First-principles data

| Compound | Space group | System | Method | Remark | Result |
|---|---|---|---|---|---|
| Fe4CoPt3 | I4/mmm | (100) surface, 7.5 Å film | HISS | - | theoretical band-gap energy 0.00 eV |
| Heusler ScPd2Al(110) slab | Fm-3m | 8.9 Å film | r²SCAN | - | mean NN distance 2.660 Å; film thickness t from the outermost nuclear positions 6.874 Å; minimum distance between any two atoms 2.609 Å |
| rock-salt MnN | Fm-3m | W_{Mn} center, 1 in 16 | HSE | not the ground state | net spin magnetisation per cell 57 Bohr magnetons; largest on-site spin moment 3.769 Bohr magnetons |
| Ge1 Ni2 Pd2 Si1 | P4mm | - | mBEEF | - | density of states within about 0.4 eV of the Fermi energy 0.197 states/eV per atom |
| Hf1 N6 Nb3 Ta2 | P-6m2 | Hf_{Ta}× center, 48-atom cell | GAM | - | density of states within about 0.4 eV of the Fermi energy 0.243 states/eV per atom |
| Cu2 S2 Se1 Si1(010) slab | Imm2 | 16.5 Å film | vdW-DF-cx | doubtful: it includes the strain energy of another functional's geometry | surface energy 0.56 J/m² |
| Ca4 In3 | R-3 | V_{Ca}× center (next to 8 Ca and 6 In), 28-atom cell | r²SCAN | - | density of states within about 0.4 eV of the Fermi energy 0.522 states/eV per atom |
| Fe1 K1 O6 Ti2 | C2/c | - | r2SCAN+rVV10 | not the ground state | largest on-site spin moment 3.800 Bohr magnetons |
| Mg1 O1 Sr3 | Pm-3m | V_{O}× center, 40-atom cell | v2-sregTM | - | density of states within about 0.4 eV of the Fermi energy 0.772 states/eV per atom |
| Pd3 Te10 Zr2 | P-1 | Pd_{Te}× center (site 1 of 5), 30-atom cell, from the pure elements | HSE | doubtful: it includes the strain energy of another functional's geometry | formation energy E_f 0.30 eV |
| Co4 Hf8 Sb3 Sn1 | Cm | - | HSEsol | - | density of states within about 0.4 eV of the Fermi energy 0.461 states/eV per atom |
| C8 Ta5 V1 W2 | Cm | Vac_{C}× center (next to 2 Ta, 2 V and 2 W), 48-atom cell | r2SCAN+D3(BJ)-ATM | - | density of states within about 0.4 eV of the Fermi energy 0.372 states/eV per atom |
| Th3P4-type La3Se4 | - | Zr_{La} center, 1 in 12 | r²SCAN | - | substitutional energy 2.33 eV |
| Ir1 Nb1 Ti1 V1(110) slab | F-43m | 6.5 Å film | r²SCAN | - | vacuum work function 4.44 eV |
| Ni2AuCuSn4 | P-3m1 | Zn substituting for Sn (next to 3 Cu and 3 Ni), 1 in 16 | GGA-PBEsol | - | density of states within about 0.4 eV of the Fermi energy 0.455 states/eV per atom |
| Cs2Mn3Se4 | Ibam | neutral Mn interstitial, 36-atom cell, from the pure elements | r²SCAN | not the ground state | formation energy E_f 1.26 eV |
| Mg3 O8 Sn5 | P4mm | - | HSE | - | theoretical width of the largest electronic gap close to EF 1.736 eV; theoretical highest occupied to lowest unoccupied eigenvalue gap 1.736 eV |
| Pt5 Zn3 | Cmmm | - | GGA-PBEsol | - | density of states within about 0.4 eV of the Fermi energy 0.508 states/eV per atom; polycrystalline shear modulus in the Voigt-Reuss-Hill approximation 75.94 GPa; Young's modulus E in the Hill approximation 204.6 GPa; ν (Hill average) 0.347 |
| Ag1 La1 Y4(101) slab | P4/mmm | 10.4 Å film | r²SCAN | - | surface energy 1.08 J/m² |
| Cd4 S7 Te1 Zn4 | Pm | Li_{Zn} center (site 1 of 4), 1 in 8 | TM | doubtful | theoretical width of the largest electronic gap close to EF 0.975 eV |
| As1 Ru1 Sb1(010) slab | P21/c | 6.4 Å film | r²SCAN | - | surface energy 1.20 J/m² |
| Ir2 Mn2 Ni5 | C2/m | - | r²SCAN | - | density of states within about 0.4 eV of the Fermi energy 1.064 states/eV per atom; spin polarisation near the Fermi level -8.58 %; largest on-site spin moment 3.598 Bohr magnetons |
| CuFeCoGe2 | Pmma | - | GGA-PBEsol | - | θD from elastic constants 481.3 K |
| Ag1 Au4 Mn1(101) slab | P4/mmm | 6.3 Å film | r²SCAN | not the ground state | mean NN distance 2.741 Å; film thickness t from the outermost nuclear positions 5.100 Å; minimum distance between any two atoms 2.651 Å |
| As1 Ba1 Cu1(001) slab | P213 | 6.6 Å film | r²SCAN | - | E_vac − E_CBM 1.83 eV |
| Bi1 K1 Se2 | R3m | V_{Se}× center (site 2 of 2), 28-atom cell, from the pure elements | vdW-DF2 | - | formation energy E_f 2.09 eV |
| As1 Pd4 Sn3 Sr2 | P-4m2 | Sn_{Pd}× center (site 1 of 3), 30-atom cell | r2SCAN+SOC | - | density of states within about 0.4 eV of the Fermi energy 0.453 states/eV per atom |
| MgTe | F-43m | Cl substituting for Te, 1 in 16 | GGA-PBEsol | - | substitutional energy 0.52 eV |
| Li1 Mo1 O4 Rb1 | Cc | Na_{Li} center, 1 in 4 | HSE | - | theoretical width of the largest electronic gap close to EF 6.260 eV; theoretical highest occupied to lowest unoccupied eigenvalue gap 6.260 eV |
| In3 Se4(110) slab | C2/m | 7.6 Å film | HSE | - | density of states within about 0.2 eV of the Fermi energy 0.268 states/eV per atom |
| HfTa4VC4 | P2/m | B substituting for C (next to 2 Hf, 3 Ta and 1 V), 1 in 16 | r²SCAN | - | substitutional energy 0.67 eV |
| ordered Mg0.2Zn0.8 | C2/m | Al_{Zn} center (site 1 of 2), 1 in 24 | HSE | doubtful | substitutional energy 0.00 eV |